O12 V5 (P2<sub>1</sub>/c, No. 14)
functional: r2SCAN+U
magnetic moment per atom: 0.06 μB per atom

Ga1 In8 Mg2 (P4/mmm, No. 123)
functional: DFT (r2SCAN)
lightness in the CIE L*a*b* color space: 95
colour parameter a*: -1
CIELAB b* (+ yellow, − blue): 0.00
CIELAB chroma: 1

Hf1 Ni8 Y3 (R3m, No. 160)
functional: DFT (r2SCAN)
volume: 14.6 Å³/atom

Cu5 In2 S7 (C2, No. 5)
functional: DFT (r2SCAN)
electric field gradient (EFG) V<sub>zz</sub> at indium nuclei: 3.32 ×10²¹ V/m²
η of the EFG at In: 0.37
abs(C<sub>Q</sub>) for In: 61.9 MHz
highest-frequency In NQR line: 10.2 MHz